the reaction CHCHNH* → CHCHN* + H* on Al/Ni-terminated NiAl(110)
functional: harmonic transition-state theory on r²SCAN+rVV10//rev-vdW-DF2
remark: the same calculation in rev-vdW-DF2 missed its lab check on barriers
log10 of the forward rate constant in s⁻¹ (200 °C): 0.9
log10 of the forward rate constant in s⁻¹ (300 °C): 3.0
log10 of the forward rate constant in s⁻¹ (400 °C): 4.5
log10 of the backward rate constant in s⁻¹ (300 °C, per site at unit coverages): 2.4